{"compound": "YMnS3", "space_group": "Pnma", "system": "evaluated at temperature T = 300 K", "method": "r²SCAN", "median phonon MFP for thermal transport [nm]": 12, "median vg (heat carriers) [km s⁻¹]": 2.5, "median heat-carrier lifetime [ps]": 4.1}
{"compound": "AlCr5Se8", "space_group": "F-43m", "system": "evaluated at temperature T = 600 K", "method": "r²SCAN", "median phonon MFP for thermal transport [nm]": 70, "median vg (heat carriers) [km s⁻¹]": 2.4, "median heat-carrier lifetime [ps]": 18}
{"compound": "Ga2VMoO6", "space_group": "C2/c", "system": "evaluated at temperature T = 600 K", "method": "r²SCAN+U", "median phonon MFP for thermal transport [nm]": 38, "median vg (heat carriers) [km s⁻¹]": 3.1, "median heat-carrier lifetime [ps]": 9.0}
{"compound": "Y2FeSbO7", "space_group": "Imma", "system": "at 300 K", "method": "r²SCAN+U", "median phonon MFP for thermal transport [nm]": 18, "median vg (heat carriers) [km s⁻¹]": 3.7, "median heat-carrier lifetime [ps]": 2.9}
{"compound": "CuMnInSe3", "space_group": "Cm", "system": "at 300 K", "method": "r²SCAN+rVV10", "median phonon MFP for thermal transport [nm]": 98, "median vg (heat carriers) [km s⁻¹]": 2.0, "median heat-carrier lifetime [ps]": 47}
{"compound": "BaCaMn2O5", "space_group": "P4/mmm", "system": "evaluated at temperature T = 300 K", "method": "r²SCAN+U", "median phonon MFP for thermal transport [nm]": 20, "median vg (heat carriers) [km s⁻¹]": 3.3, "median heat-carrier lifetime [ps]": 6.8}
{"compound": "ScInO3", "space_group": "P63/mmc", "system": "evaluated at temperature T = 600 K", "method": "r²SCAN", "median phonon MFP for thermal transport [nm]": 8.7, "median vg (heat carriers) [km s⁻¹]": 3.4, "median heat-carrier lifetime [ps]": 2.3}
{"compound": "olivine-type Mn2SiS4", "space_group": "Pnma", "system": "at 300 K", "method": "r²SCAN", "median phonon MFP for thermal transport [nm]": 35, "median vg (heat carriers) [km s⁻¹]": 2.9, "median heat-carrier lifetime [ps]": 10}
{"compound": "SmSI", "space_group": "R-3m", "system": "at 600 K", "method": "r²SCAN+rVV10", "median phonon MFP for thermal transport [nm]": 9.5, "median vg (heat carriers) [km s⁻¹]": 1.5, "median heat-carrier lifetime [ps]": 5.7}
{"compound": "ZrAl3-type Pd3In", "space_group": "I4/mmm", "system": "at 600 K", "method": "r²SCAN", "median phonon MFP for thermal transport [nm]": 3.1, "median vg (heat carriers) [km s⁻¹]": 2.1, "median heat-carrier lifetime [ps]": 1.4}
{"compound": "chalcopyrite InAlAs2", "space_group": "I-42d", "system": "evaluated at temperature T = 600 K", "method": "r²SCAN+rVV10", "median phonon MFP for thermal transport [nm]": 170, "median vg (heat carriers) [km s⁻¹]": 2.4, "median heat-carrier lifetime [ps]": 60}
{"compound": "ZnAl2TeSe3", "space_group": "P1", "system": "evaluated at temperature T = 600 K", "method": "r²SCAN+rVV10", "median phonon MFP for thermal transport [nm]": 52, "median vg (heat carriers) [km s⁻¹]": 2.3, "median heat-carrier lifetime [ps]": 20}
{"compound": "CdSbP", "space_group": "C2", "system": "evaluated at temperature T = 300 K", "method": "r²SCAN+rVV10", "median phonon MFP for thermal transport [nm]": 56, "median vg (heat carriers) [km s⁻¹]": 1.9, "median heat-carrier lifetime [ps]": 27}
{"compound": "Cu2SnSe2S", "space_group": "Cmc21", "system": "at 300 K", "method": "r²SCAN", "median phonon MFP for thermal transport [nm]": 250, "median vg (heat carriers) [km s⁻¹]": 2.1, "median heat-carrier lifetime [ps]": 93}
{"compound": "Ba2GaSbO", "space_group": "P21/m", "system": "evaluated at temperature T = 600 K", "method": "r²SCAN+rVV10", "median phonon MFP for thermal transport [nm]": 14, "median vg (heat carriers) [km s⁻¹]": 1.8, "median heat-carrier lifetime [ps]": 6.6}
{"compound": "ZnRh2Se4", "space_group": "Fd-3m", "system": "evaluated at temperature T = 600 K", "method": "r²SCAN", "median phonon MFP for thermal transport [nm]": 61, "median vg (heat carriers) [km s⁻¹]": 2.3, "median heat-carrier lifetime [ps]": 22}
{"compound": "zinc germanium nitride (ZnGeN2)", "space_group": "P21/c", "system": "evaluated at temperature T = 300 K", "method": "r²SCAN", "median phonon MFP for thermal transport [nm]": 370, "median vg (heat carriers) [km s⁻¹]": 3.5, "median heat-carrier lifetime [ps]": 86}
{"compound": "CsGdSiS4", "space_group": "P212121", "system": "evaluated at temperature T = 600 K", "method": "r²SCAN+rVV10", "median phonon MFP for thermal transport [nm]": 6.4, "median vg (heat carriers) [km s⁻¹]": 1.6, "median heat-carrier lifetime [ps]": 4.1}
{"compound": "CaSn2O5", "space_group": "Cmcm", "system": "evaluated at temperature T = 600 K", "method": "r²SCAN", "median phonon MFP for thermal transport [nm]": 7.5, "median vg (heat carriers) [km s⁻¹]": 2.7, "median heat-carrier lifetime [ps]": 2.3}
{"compound": "Ba3OSe2", "space_group": "C2/c", "system": "evaluated at temperature T = 300 K", "method": "r²SCAN+rVV10", "median phonon MFP for thermal transport [nm]": 12, "median vg (heat carriers) [km s⁻¹]": 1.6, "median heat-carrier lifetime [ps]": 5.9}
{"compound": "Ca3BN3", "space_group": "P63/m", "system": "evaluated at temperature T = 300 K", "method": "r²SCAN", "median phonon MFP for thermal transport [nm]": 28, "median vg (heat carriers) [km s⁻¹]": 3.7, "median heat-carrier lifetime [ps]": 7.6}
{"compound": "SnW2O8", "space_group": "P2/c", "system": "evaluated at temperature T = 600 K", "method": "r²SCAN", "median phonon MFP for thermal transport [nm]": 40, "median vg (heat carriers) [km s⁻¹]": 2.5, "median heat-carrier lifetime [ps]": 13}
{"compound": "Ba3Hf2O5S2", "space_group": "I4/mmm", "system": "at 600 K", "method": "r²SCAN", "median phonon MFP for thermal transport [nm]": 8.5, "median vg (heat carriers) [km s⁻¹]": 2.4, "median heat-carrier lifetime [ps]": 3.3}
{"compound": "MnRh2S4", "space_group": "Fd-3m", "system": "evaluated at temperature T = 300 K", "method": "r²SCAN", "median phonon MFP for thermal transport [nm]": 190, "median vg (heat carriers) [km s⁻¹]": 2.9, "median heat-carrier lifetime [ps]": 60}